DFT results

## amorphous silicon oxycarbide with 9% C and no H (modelled as Si42C10O64), reaction Si-O + HCl → Si-Cl + H-O of one molecule with one Si-O bond, at one 1.66 Å bond picked as typical, with the attacked Si bonded to 3 O and 1 C, and the leaving O to 2 Si at an angle of 129° to the bond, with the molecule beside it, before it reacts
r2SCAN+rVV10 results
remark: the glass is a bond-switching model
distance from the attacked Si to the leaving O: 1.65 Å
distance from the attacked Si to the molecule's Cl: 4.65 Å
distance from the molecule's Cl to the transferred H: 1.29 Å
distance from the leaving O to the transferred H: 3.56 Å